Computed values

Within DFT-r2SCAN, hexagonal lithium tantalum vanadium sulfide (Li2TaVS4) in P-6m2 is found to have a mean Bader basin volume V_Bader of Li of 3.4 Å³, a mean Bader basin volume V_Bader of Ta of 13.4 Å³, a mean Bader basin volume V_Bader of V of 9.8 Å³ and a mean Bader basin volume V_Bader of S of 23.2 Å³.
orthorhombic Co-Rh-Pt compound Co2Rh3Pt3 in Pmmm was studied in DFT-r2SCAN, where its mean Bader basin volume V_Bader of Co equals 9.9 Å³, its mean Bader basin volume V_Bader of Rh equals 14.1 Å³ and its mean Bader basin volume V_Bader of Pt equals 16.3 Å³.